carbon ditelluride (space group P42/mnm, tetragonal), external pressure of 2 GPa by HSE06+D3 → volume 31.1 Å³ per atom
NiPt7Sn (space group Imm2) by DFT-PBEsol → volume 15.0 Å³ per atom
Zn3CuS4 (space group P-43m) by DFT-r2SCAN → volume 18.9 Å³ per atom
Mg2Ni3As (space group R-3m) by PET-OMat-S (machine-learned potential) → volume 13.8 Å³ per atom
Mo3Co2Ni (space group P-6m2, hexagonal) by DFT-r2SCAN → volume 13.1 Å³ per atom
CeMnOTe2 (space group C2/m, monoclinic) by PET-OMat-S (machine-learned potential) → volume 22.8 Å³ per atom
CaScSb2 (space group I4/mmm) by DFT (LDA) → volume 26.3 Å³ per atom
PtI2Br (space group C2/c, monoclinic), biaxially strained by +1% in the (001) plane by DFT-r2SCAN → volume 33.8 Å³ per atom